First-principles data

compound & symmetry & theory & Re εr at 633 nm wavelength & imaginary part of the dielectric constant at a wavelength of 633 nm \\
\hline
Y2MgIn3 & Fmmm & r²SCAN & 4.5 & 23 \\
Sr2NiIr3Sn4 & P-4m2 & r²SCAN & -5.7 & 13 \\